r2SCAN gives Eu substituting for Sr in Sr2AgCu3Sb4 (C222) (1 in 6) (remark: doubtful: it includes the strain energy of another functional's geometry) a substitution energy E_sub of -0.04 eV.
SOGGA predicts that a neutral V_Ni center (site 3 of 3) in Fe2CoNi5 (Pbam, No. 55) (32-atom cell) has a near-Fermi-level density of states (DOS, window half-width ≈ 0.4 eV) of 0.854 states/eV per atom, a spin polarization around the Fermi energy of -53.25 %, a net spin magnetic moment per cell of 40.74 μ_B and a largest atomic spin magnetic moment of 2.852 μ_B.
PBEsol gives ordered Mg0.5Hg0.5S(11-20) surface (R-3m, No. 166) (7.9 Å film) an electron affinity χ of 4.19 eV.
PET-OMat-S (machine-learned potential) predicts that a Li_Ga center in Ca6MgGa (C2/m, No. 12) (1 in 4) has a substitution energy E_sub of 0.87 eV.
r2SCAN gives a Nb_Bi center in SrBi2O6 (P-31m, No. 162) (25% Nb) (remark: doubtful: two programs disagree under PBEsol) a calculated widest band gap in the vicinity of the Fermi level of 1.869 eV. In experiments on undoped SrBi2O6 (P-31m), the optical gap is 2.0 eV (diffuse reflectance).
optB86b-vdW predicts that Al5P2As2Sb(010) surface (Cm, No. 8) (6.0 Å film) has an IP of 5.48 eV.
r2SCAN predicts that Al substituting for Zn (site 5 of 6) in Cd2Zn6S5Te3 (P3m1) (1 in 18) has a unit-cell parameter a of 4.080 Å, a c of 27.14 Å, a ⟨d⟩ from the doped site to its 4 NNs of 2.509 Å and a change in average atomic volume of 0.892 %.
SOGGA11 predicts that Ba6ZrO8 (Fm-3m, No. 225) has a V/N of 21.0 Å³/atom.